Calculated properties

We ran r2SCAN+rVV10 on the reaction [C4H9S]* + AlHMe2 → Me* + [C4H9S]AlHMe (AlHMe2 = hydridodimethylaluminium) at a full inhibitor layer of butanethiol (bound by BuSH → C4H9S* + ½ H2; 5.6 per nm²) on bare TiN(100) (1.78 nm² cell) (remark: other bonds change too; the reference layer relaxed to a lower form) and found that its transition-state Al–S distance (reacting atoms) is 2.64 angstrom, its transition-state C–Ti distance (reacting atoms) is 2.75 angstrom and its transition-state Al–C distance (reacting atoms) is 1.95 angstrom.